DFT-r2SCAN run on Co₂Hf₇As₂ (space group Imm2, No. 44) finished: permittivity at 633 nm (ε1) = 5.9, permittivity at 633 nm (ε2) = 18
DFT-r2SCAN run on Ag₂PtSc₃ (space group Cmmm, No. 65) finished: states at the Fermi level = 0.66 per eV per atom
r2SCAN+rVV10 run on La4GeTe2Se (space group P2/m) finished: field gradient Vzz (Ge) = -0.82 ×10²¹ V/m², field gradient's asymmetry (Ge) = 0.84, quadrupole coupling size (Ge) = 3.87 MHz, highest NQR line (Ge) = 0.606 MHz, field gradient Vzz (Se) = -1.42 ×10²¹ V/m², field gradient's asymmetry (Se) = 0.04
r2SCAN+rVV10 run on Ta2CSb2 (space group R-3m) (remark: elastically unstable) finished: density = 10.5 g/cm³
DFT-r2SCAN run on In₂ZnCa₄ (space group R3̄m, No. 166) finished: plasma frequency = 2.61 eV, rms Fermi velocity = 3.35 ×10⁵ m/s, resistivity times mean free path = 27.2 ×10⁻¹⁶ Ω m², lowest plasma frequency = 2.37 eV, highest plasma frequency = 2.72 eV, resistivity times mean free path along best axis = 25.2 ×10⁻¹⁶ Ω m²
r2SCAN+rVV10 run on TiY₃Rb₃S₈ (space group R3̄m, No. 166) finished: electron mass (in the ab plane) = 1.5 m_e, electron mass (along c) = 4.2 m_e
DFT-r2SCAN run on VAsTe (space group Immm, No. 71) finished: electrons per atom (filled shells, Te 5s) = 1.8, band centre from the Fermi level (filled shells, Te 5s) = -11.76 eV, electrons per atom (filled shells, Te 5p) = 4.2, band centre from the Fermi level (filled shells, Te 5p) = -3.49 eV
DFT-r2SCAN run on Ni₃Te₂Se₄ (space group C2/m, No. 12) finished: shear modulus = 41.4 GPa, Young's modulus = 104 GPa, Poisson ratio = 0.26, density = 7.03 g/cm³, hydrostatic bulk modulus = 72.7 GPa, universal anisotropy index = 0.28
DFT-r2SCAN run on Cu₂Pd₃Cr (space group Cmmm, No. 65) finished: mean Bader basin volume (Cr) = 10.7 Å³, mean Bader basin volume (Pd) = 16.3 Å³, mean Bader basin volume (Cu) = 11.3 Å³
DFT-r2SCAN run on BaPdPtSn2 (space group P4/nmm) finished: states at the Fermi level per eV per atom of its element (Ba 5d) = 0.56, states at the Fermi level per eV per atom of its element (Pd 4d) = 0.27, states at the Fermi level per eV per atom of its element (Pt 5d) = 0.23, states at the Fermi level per eV per atom of its element (Sn 5s) = 0.044, states at the Fermi level per eV per atom of its element (Sn 5p) = 0.60
DFT-r2SCAN run on MoNi12Ge3 (space group P4/mmm) finished: unscreened plasma energy of free electrons = 2.37 eV, least unscreened plasma energy over polarisations = 1.46 eV, lowest plasmon = 17.98 eV, plasmonic quality −ε1/ε2 at 633 nm = 0.38, sunlight absorbed by an opaque piece = 35 %, daylight through a 10 nm film = 17 %
DFT-r2SCAN run on CrTiN (space group P4/nmm) finished: resistivity times mean free path along worst axis = 398 ×10⁻¹⁶ Ω m²